First-principles data

rev-vdW-DF2 predicts that Ba<sub>3</sub>SeTe<sub>2</sub> [P-3m1, No. 164] has an electron effective mass of 0.32 electron masses.
DFT-PBEsol gives In<sub>6</sub>P<sub>5</sub>As [P-4m2, No. 115] a theoretical widest gap near the Fermi level of 0.380 eV and a theoretical gap between filled and empty levels of 0.380 eV.